Calculated properties

formula & case & functional & Ti–O(leaving group) Wiberg bond index & IAO-derived charge of the titanium center [e] & IAO atomic charge on the departing O atom [e] \\
\hline
TS2 for cleavage of the Ti–O bond of the TiO$_{2}$ model cluster Ti(OH)$_{3}$-OTi(OH)$_{3}$ by NH$_{3}$ in water & 3 further explicit waters, etchant at 1 mol/L, a path on which the metal first binds the new group; at this point: Ti-O breaks & ωB97M-V/SMD//B3LYP-D4 & 0.05 & 1.38 & -0.72 \\
second transition state in the aqueous cleavage of the Ti-O bond of Ti(OH)3-OSi(OH)3 (a cluster model of a silicate of Ti) by H2O2 (keeping its O-O bond) & 3 further explicit waters, etchant at 1 mol/L, a path on which the metal first binds the new group; at this point: H transfer & ωB97M-V/SMD//B3LYP-D4 & 0.87 & 1.52 & -0.91 \\
transition state for hydrolysis of the Ti-O bond of the Ti(OH)$_{3}$-OTi(OH)$_{3}$ cluster model of TiO$_{2}$ in water & 4 further explicit waters, in pure water, hydrolysis; at this point: Ti-O breaks & ωB97M-V/SMD//B3LYP-D4 & 0.06 & 1.39 & -0.70 \\